Simulation summary

| formula | space group | system | theory | remark | result |
|---|---|---|---|---|---|
| m-HfO2 (-111) slab in vacuum (P21/c, 5 cation layers) | - | with 3 H2O taken up on each face per 44 Å² cell | LDA on r2SCAN+rVV10 geometries | not checked against measurements | relative energy ΔE taking the bulk m-phase (P21/c) and isolated H2O at 0 K as zero -109.4 meV per cation |
| BC3Lu3 | Cmcm | r2SCAN structure, axes a < b < c | r2SCAN+SOC | - | ballistic conductance per unit area across the (111) plane 0.139 ×10¹⁵ S/m² |
| bare C54-phase TiSi2(001) | - | C atom (in C4H10Ga; bonded to 3 H and C; one of 2 alike) of reacted GaEt3 (split into C4H10Ga (on Si and Ti) and C2H5 (on Si and Ti)), coverage 0.64 per nm² | PBEsol ΔSCF on r2SCAN+rVV10 geometries | not checked against measurements; the thin slab distorts; the surface is metastable, as it has a lower form; other products may be lower | ΔEB(C 1s) relative to C bonded to 3 H and C in GaEt3(g), after adding the adsorbate-free surface's work function Φ -1.26 eV |
| Si in place of one Al atom in the top plane of the Al/Co-terminated CoAl(110) surface | - | - | rev-vdW-DF2 | - | Si height above the topmost atoms of the clean surface -0.14 angstrom; distance of Si from the ideal lattice position 0.14 angstrom; minimum Si–Co interatomic distance 2.37 angstrom; minimum Si–Al interatomic distance 2.84 angstrom; Bader charge on Si 0.07 e; maximum host-atom displacement 0.09 angstrom |
| gaseous Mg(NEtMe)(OH)⁺ | - | doublet, cation of: (ethylmethylamido)(hydroxo)magnesium | ωB97X-D3(BJ) | - | magnesium–nitrogen distance 2.050 angstrom; magnesium–oxygen distance 1.730 angstrom; angle between the Mg–N and Mg–O bonds 174 deg |
| the gas-phase reaction Si(CH3)3(NHSi(CH3)3) + cyclo[OSiH2OSiH2OSiH2] → Si(CH3)3(NHSiH2OSiH2OSiH2OSi(CH3)3) | - | second reactant: a molecular model of a siloxane ring of three Si; surface modeled: silica | ωB97M-V//ωB97X-D3(BJ) | not checked against measurements | heat of reaction ΔH at 298 K -55.6 kJ mol⁻¹; reaction Gibbs energy ΔrG at 100 °C and 1 bar 4.8 kJ mol⁻¹; reaction Gibbs energy ΔrG at 200 °C and 1 bar 22.5 kJ mol⁻¹; reaction Gibbs energy ΔrG at 300 °C and 1 bar 40.2 kJ mol⁻¹; reaction Gibbs energy ΔrG at 400 °C and 1 bar 58.0 kJ mol⁻¹ |
| gas-phase reaction MoCp2H2 → MoCpH2 + Cp | - | - | a collision-limit estimate on r2SCAN-D4//PBE0-D3(BJ) | not checked against measurements; a ground state's spin is unsure | log10 of an upper bound on the high-pressure rate constant in s⁻¹ at 200 °C -28.7; log10 of an upper bound on the high-pressure rate constant in s⁻¹ at 300 °C -19.6; log10 of an upper bound on the high-pressure rate constant in s⁻¹ at 400 °C -13.3 |
| gaseous W(CO)5(NCMe) | - | name: (acetonitrile)pentacarbonyltungsten | ωB97X-D3(BJ) | - | max. bond angle C-W-N 180 deg |
| cluster of 3 In atoms on the bare AlN(10-10) surface | - | lowest form found, unreacted with the surface | r2SCAN+rVV10 | this method missed its lab check | Eb = [n E_adatom/slab − E_cluster/slab − (n − 1) E_slab]/n 0.27 eV; energy to remove one atom from the cluster as an isolated adatom 0.65 eV; per-atom atomization energy of the supported cluster, to free atoms and the bare surface 2.47 eV |
| amorphous Al2O3 between W(110) electrodes with 6.2 more O per nm² | - | added Cl atom (bonded to 2 W at 2.38 to 2.41 Å and 1 Al at 2.55 Å; 1.8 Å into the amorphous Al2O3 from the electrode's outer plane) at Cl on O's site (1.8 Å into the amorphous Al2O3 from the electrode's outer plane) in a stack | LAK ΔSCF on r2SCAN geometries | atoms' shifts narrowly missed their lab check; one small model of the interface; the stack has a lower, rebuilt form; includes a wider rearrangement of the stack; atoms move off their sites; the oxide's binding energies are probably too high | EB(Cl 2p3/2) relative to EF, calibrated to one measured peak 199.67 eV |
| dissociative ionization of gaseous Mo(CO)(PF3) by electron impact to give Mo(PF3) + CO⁺ + 2 e⁻ | - | - | PBE0-D3(BJ)//ωB97X-D3(BJ) | not checked against measurements; a ground state's spin is unsure | thermodynamic threshold energy at 0 K 15.93 eV |
| wurtzite AlN alloyed with Zn and Mo at 6.25% and 2.08% of the cation sites, respectively | - | stress-free, one quasi-random Al44Zn3MoN48 cell | DFT (PBEsol) | the same calculation in r2SCAN+rVV10 missed its lab check | piezoelectric coupling coefficient kt^2 7.7 % |